Computed values

PBEsol run on a 6-atom Cu cluster on Si(110), with one H on each top Si atom, lowest form found, unreacted with the surface (remark: the same calculation in r2SCAN+rVV10 missed its lab check; includes a change of depth between the clusters; a larger cell may hold a lower, longer shape; rests on an intact structure that is metastable against reacting with the surface) finished: energy to split into adsorbed clusters of 4 and 2 atoms = 1.67 eV